Simulation summary

r2SCAN on HSE06 geometries predicts that a Pt substitutional paired with a F interstitial in diamond cubic silicon (space group Fd-3m, No. 227) (charge 0, spin 1/2, about Cs symmetry, nucleus: Si with 4 Si at 2.34 to 2.37 Å, 4.02 Å from the atom with the most spin, mean of 2 alike) (remark: sensitive to the k-mesh) has a net spin on the atom (in its Voronoi cell) of 0.023 electrons.